DFT results

At the r²SCAN+rVV10 level, the band of the bend of OH bonded to two Al (the lower in wavenumber of 2 such; 2 modes per cell) at the reacting site before the step O-H* + RuCp2 → O-Ru(C5H5)* + CpH on OH-terminated α-Al<sub>2</sub>O<sub>3</sub>(0001) with 15.3 bridging OH nm⁻² (lateral cell size 1.4 nm²) (remark: not checked against measurements; less sure, as it couples to atoms that were held) shows an infrared intensity (per cell, field normal to the surface) of 2.6 km/mol.